{"formula": "the Σ11 (110)/(-7 -7 12)[1-10] asymmetric tilt grain boundary in bcc W", "xc": "r2SCAN", "remark": "not checked against measurements", "ideal fracture energy referenced to plain, relaxed crystal surfaces [J m⁻²]": 4.56, "bulk work of separation W_sep for the same planes as the GB [J m⁻²]": 7.35}